With r2SCAN+U, we obtain for Sr9Cr5O18 (Cmc21) a valence band effective density of states Nv at 300 K of 4.3e+20 per cm³, an energy offset ΔE to the next same-spin valence band of 0.00 eV and an energy separation between the spin-up and spin-down valence-band maxima of 0.10 eV.
Calculations on Ba2CrO4 (P21/c) with r2SCAN+U yield a valence band effective density of states Nv at 300 K of 3.6e+20 per cm³, an energy offset ΔE to the next same-spin valence band of 0.01 eV and an energy separation between the spin-up and spin-down valence-band maxima of 0.07 eV.
With r2SCAN+U+rVV10, we obtain for KSrCrBr6 (P-31c, #163) a valence band effective density of states Nv at 300 K of 1.2e+21 per cm³, an energy offset ΔE to the next same-spin valence band of 0.00 eV and an energy separation between the spin-up and spin-down valence-band maxima of 0.03 eV.
With r2SCAN, we obtain for Na3Ca2TcO6 (C2/m, #12) a valence band effective density of states Nv at 300 K of 4.8e+20 per cm³, an energy offset ΔE to the next same-spin valence band of 0.03 eV and an energy separation between the spin-up and spin-down valence-band maxima of 1.62 eV.
With r2SCAN+U, we obtain for CsK2V3F12 (P-1, #2) a valence band effective density of states Nv at 300 K of 1.4e+21 per cm³ and an energy offset ΔE to the next same-spin valence band of 0.01 eV.
With r2SCAN, we obtain for Cu3MgV4O14 (P1, #1) a valence band effective density of states Nv at 300 K of 7.8e+20 per cm³, an energy offset ΔE to the next same-spin valence band of 0.01 eV and an energy separation between the spin-up and spin-down valence-band maxima of 0.05 eV.
With r2SCAN+rVV10, we obtain for Na2CaPuCl8 (P2/m, #10) a valence band effective density of states Nv at 300 K of 5.7e+20 per cm³, an energy offset ΔE to the next same-spin valence band of 0.09 eV and an energy separation between the spin-up and spin-down valence-band maxima of 0.02 eV.
Calculations on NH4GdP4O12 (C2/c, #15) with r2SCAN yield a valence band effective density of states Nv at 300 K of 1.1e+21 per cm³, an energy offset ΔE to the next same-spin valence band of 0.00 eV and an energy separation between the spin-up and spin-down valence-band maxima of 0.00 eV.
With r2SCAN, we obtain for Ca2ScNpN4 (P2/m) a valence band effective density of states Nv at 300 K of 9e+19 per cm³, an energy offset ΔE to the next same-spin valence band of 0.73 eV and an energy separation between the spin-up and spin-down valence-band maxima of 1.21 eV.
With r2SCAN, we obtain for CdMnCr4S8 (F-43m) a valence band effective density of states Nv at 300 K of 3.5e+19 per cm³, an energy offset ΔE to the next same-spin valence band of 0.00 eV and an energy separation between the spin-up and spin-down valence-band maxima of 0.35 eV.
With r2SCAN+U, we obtain for LiCaMnF6 (C2/c, #15) a valence band effective density of states Nv at 300 K of 4.5e+20 per cm³, an energy offset ΔE to the next same-spin valence band of 0.00 eV and an energy separation between the spin-up and spin-down valence-band maxima of 2.43 eV.
With r2SCAN+U, we obtain for RaSrCrAmO6 (C2/c, #15) a valence band effective density of states Nv at 300 K of 3.1e+20 per cm³, an energy offset ΔE to the next same-spin valence band of 0.00 eV and an energy separation between the spin-up and spin-down valence-band maxima of 0.20 eV.
Calculations on Al3Np(BO3)4 (C2) with r2SCAN yield a valence band effective density of states Nv at 300 K of 1.8e+21 per cm³ and an energy offset ΔE to the next same-spin valence band of 0.04 eV.
With r2SCAN+rVV10, we obtain for α-sodium hydroxide a valence band effective density of states Nv at 300 K of 3.2e+20 per cm³ and a VB1–VB2 splitting of 0.01 eV.
Calculations on Rb2PmUTe4 (P2/m, #10) with r2SCAN+rVV10 yield a valence band effective density of states Nv at 300 K of 1.6e+20 per cm³, an energy offset ΔE to the next same-spin valence band of 0.04 eV and an energy separation between the spin-up and spin-down valence-band maxima of 1.40 eV.
Calculations on CeY2In3Te6 (C2/m) with r2SCAN+rVV10 yield a valence band effective density of states Nv at 300 K of 1e+18 per cm³, an energy offset ΔE to the next same-spin valence band of 1.59 eV and an energy separation between the spin-up and spin-down valence-band maxima of 0.20 eV.